Calculated properties

When the reaction O-H* + HfCp2Cl2 → O-Hf(C5H5)Cl2* + CpH (HfCp2Cl2 = dichlorobis(cyclopentadienyl)hafnium) at a full inhibitor layer of acetic acid (bound by AcOH + OH* → C2H3O2* + H2O; 3.4 per nm²) on amorphous SiO2 with 4.1 OH per nm² (1.45 nm² cell, gas at 10 Pa) is calculated with transition-state theory on r²SCAN+rVV10 (remark: not checked against measurements; a spectator ligand has slipped on or left its metal; one patch of a glass that a learned potential made; the slab has a lower form; with estimated vibrations), the log10(net TOF / s⁻¹) at 150 °C, without competing reactions is -32.8, the log10(net TOF / s⁻¹) at 250 °C, without competing reactions is -27.1 and the log10(net TOF / s⁻¹) at 350 °C, without competing reactions is -23.3.